Calculated properties

AlB₃P₄ (R3m) / HSE06 / theoretical widest gap near the Fermi level: 0.594 eV / theoretical gap between filled and empty levels: 0.594 eV
ZrSe₂I₂, As_{Se} (site 1 of 2) in a sheet, 1 in 12 / HSEsol / theoretical widest gap near the Fermi level: 1.046 eV / theoretical gap between filled and empty levels: 1.046 eV / net spin moment of the cell: 1 μB / largest spin moment on one atom: 0.195 μB
Mn2CoO6, Fe substituting for Mn in a sheet, 1 in 8 / HISS (remark: doubtful: the cell isn't fully relaxed) / theoretical widest gap near the Fermi level: 2.480 eV / theoretical gap between filled and empty levels: 2.480 eV / net spin moment of the cell: 27 μB / largest spin moment on one atom: 2.971 μB
HgMgSe₂ (I4̄2d), Ga_{Mg}, 1 in 10 / HSE06 / theoretical widest gap near the Fermi level: 1.439 eV / theoretical gap between filled and empty levels: 0.000 eV